Simulation summary

r²SCAN gives a neutral Rh vacancy defect in tetragonal Al5RhZr in P4/mmm, no. 123 (28-atom simulation cell) a mean radial shift ⟨Δr⟩ of the defect's first neighbours (negative if inward) of -0.075 Å and a largest host-atom relaxation distance of 0.076 Å. HSE predicts that tetragonal FeGa2Ir3(101) in P4/mmm, no. 123 (8.5-Å-thick slab) (remark: doubtful: it includes the strain energy of another functional's geometry) has a surface energy per unit area of 2.41 J/m2. PBEsol+DMFT predicts that tetragonal GaRu4 in I4/m, no. 87 has a calculated E_gap of 0.00 eV. r²SCAN predicts that Zr substituting for Ca in Ca2AgCu3Sn4 in C222 (1 in 6) (remark: doubtful) has a ΔE_sub of 1.47 eV. BLYP predicts that tetragonal Ir2Si2Sr(100) in P4/nmm, no. 129 (6.2-Å-thick slab) has a work function φ of 3.03 eV. DFT-LDA predicts that trigonal In3NiPd(11-20) in P-3m1, no. 164 (6.7-Å-thick slab) (remark: doubtful: it includes the strain energy of another functional's geometry) has a surface energy per unit area of 1.24 J/m2. r2SCAN-L predicts that substitutional P on the Se site in orthorhombic ordered PbSe0.5Te0.5 in Pmm2, no. 25 (site fraction 1/8) (remark: doubtful: it includes the strain energy of another functional's geometry) has a ΔE_sub of 2.12 eV. HISS predicts that substitutional Sr on the Ba site in hexagonal BaLiP in P-6m2, no. 187 (site fraction 1/8) has a calculated maximum bandgap in the neighbourhood of the Fermi energy of 1.622 eV and a calculated gap between the highest occupied and lowest unoccupied levels of 1.622 eV. DFT-LDA predicts that tetragonal Al10NiPtTi2 in I4/mmm, no. 139 has a density of states N(E) averaged over approximately EF ± 0.4 eV of 0.508 states/eV per atom. DFT-LDA gives the (100) surface of Mg5Sb in Cmmm (11.1 Å film) a work function φ of 3.36 eV. HSE predicts that the (110) surface of Al2PSb in I-42d (10.3 Å film) has a calculated minimum direct energy gap of 1.608 eV. r²SCAN predicts that substitutional Pd on the Mg site (3-fold site) in hexagonal magnesium boron nitride (Mg3BN3) in P63/mmc, no. 194 (site fraction 1/24) has a unit cell dimension a of 3.528 Å, a c-axis length of 16.13 Å, a ⟨dNN⟩ (dopant site, 3-fold coordination) of 2.089 Å and a volume change per atom of 0.359 %. HSE predicts that neutral antisite Pt on the Cu sublattice (next to 3 Cu and 5 Pt) in orthorhombic Cu5Pt5Y2 in Pmmm, no. 47 (24-atom simulation cell) has a density of states N(E) averaged over approximately EF ± 0.4 eV of 0.292 states/eV per atom. GGA-PBEsol gives monoclinic Ba3In2Pd7(100) in C2/m, no. 12 (4.7-Å-thick slab) a work function φ of 3.11 eV. r2SCAN+rVV10 predicts that rhombohedral CuLuO2(11-20) in R-3m, no. 166 (6.8-Å-thick slab) has a VBM depth below vacuum of 4.22 eV. HSE gives orthorhombic Br2CaClNa(100) in Cmcm, no. 63 (6.2-Å-thick slab) a CBM depth below vacuum of 1.66 eV. HSE gives monoclinic Ag7Cu2(100) in C2/m, no. 12 (4.3-Å-thick slab) (remark: doubtful: it includes the strain energy of another functional's geometry) a surface energy per unit area of 0.98 J/m2. GGA-PBEsol gives monoclinic Pt3Sn4(001) in C2/m, no. 12 (16.2-Å-thick slab) a density of states N(E) averaged over approximately EF ± 0.2 eV of 0.442 states/eV per atom. BEEF-vdW gives a neutral Co vacancy defect in tetragonal CoNi9Zr2 in P4/mmm, no. 123 (48-atom supercell, referenced to the pure elements) (remark: doubtful: it includes the strain energy of another functional's geometry) a ΔEf of 0.70 eV. AK13 gives substitutional Sb on the Hg site (site 1 of 3) in monoclinic Hg3S2Se in Cc, no. 9 (site fraction 1/18) a calculated maximum bandgap in the neighbourhood of the Fermi energy of 0.660 eV and a calculated gap between the highest occupied and lowest unoccupied levels of 0.000 eV. optB88-vdW predicts that tetragonal In2Ni3PdZr2 in P-4m2, no. 115 has a density of states N(E) averaged over approximately EF ± 0.4 eV of 0.709 states/eV per atom. GGA-PBEsol gives orthorhombic scandium(III) telluride (Sc2Te3) in Immm, no. 71 an enthalpy of formation of -1.20 eV per atom. r²SCAN predicts that substitutional Ga on the Al site in rhombohedral Al2B2CaO7 in R32, no. 155 (site fraction 1/8) has a ΔE_sub of 3.18 eV. GGA-PBEsol predicts that Si substituting for Pt in Pt2Al3 in P-3m1 (1 in 18) has a density of states N(E) averaged over approximately EF ± 0.4 eV of 0.180 states/eV per atom.